First-principles data

Within harmonic transition-state theory on r2SCAN+rVV10//rev-vdW-DF2, the reaction Al(N(CH3)2)2F* → Al(N(CH3)2)2* + F* on Al/Ir-terminated IrAl(110) (remark: the same calculation in rev-vdW-DF2 missed its lab check on barriers) is found to have a log10 of the forward rate constant in s⁻¹ (200 °C) of 1.6, a log10 of the forward rate constant in s⁻¹ (300 °C) of 3.7, a log10 of the forward rate constant in s⁻¹ (400 °C) of 5.2, a log10 of the backward rate constant in s⁻¹ (300 °C, per site at unit coverages) of 11.0 and a log10 of the reaction probability per collision from the gas (300 °C) of 0.0.
Within harmonic transition-state theory on rev-vdW-DF2, the reaction RhCl(PF3)2* + Al* → Rh(PF3)2* + AlCl* on Rh(111) (remark: this method missed its lab check on barriers) is found to have a log10 of the forward rate constant in s⁻¹ (200 °C, per site at unit coverages) of 12.8, a log10 of the forward rate constant in s⁻¹ (300 °C, per site at unit coverages) of 12.9 and a log10 of the forward rate constant in s⁻¹ (400 °C, per site at unit coverages) of 13.0.
the reaction MoNF3* → MoF3* + N* on Mo/N-terminated β-Mo2N(001) was studied in harmonic transition-state theory on rev-vdW-DF2 (remark: this method missed its lab check on barriers), where its log10 of the forward rate constant in s⁻¹ (200 °C) equals -6.7, its log10 of the forward rate constant in s⁻¹ (300 °C) equals -3.1, its log10 of the forward rate constant in s⁻¹ (400 °C) equals -0.6 and its log10 of the backward rate constant in s⁻¹ (300 °C, per site at unit coverages) equals 0.2.
the reaction Ru(dmpd)2* → Ru(CH3C(CH)CHC(CH2)CH3)(dmpd)* + H* on Ru(0001) precovered with 7.5 NH per nm² (1.59 nm² cell, dmpd: 2,4-dimethylpentadienyl) was studied in harmonic transition-state theory on RPBE//rev-vdW-DF2 (remark: the barrier may be too high, as the path starts above the reactants' lowest state; may be too fast, as any rise to the separated fragments isn't counted; the reactant is unbound in this method, so this means little), where its log10 of the forward rate constant in s⁻¹ (200 °C) equals -0.5, its log10 of the forward rate constant in s⁻¹ (300 °C) equals 1.8 and its log10 of the forward rate constant in s⁻¹ (400 °C) equals 3.4.